Calculated properties

Formula	Symmetry	Case	Method	Surface energy of the most stable (015) termination in the N-rich limit [J/m2]	Work function Φ of the lowest-energy (015) surface termination at the N-rich limit [eV]
eta-Hf3N2	R-3m	face: (0 1 5), rich: N	PBEsol	1.82	3.36